First-principles data

We ran B2GP-PLYP-D3(BJ)//ωB97X-D3(BJ) on gaseous CoCl (name: cobalt monochloride) (remark: not checked against measurements; spin-contaminated; an electronic state is unsure; not a one-electron transition, so may not be a spectrum's first strong band) and found that its vertical ionization energy is 8.27 eV.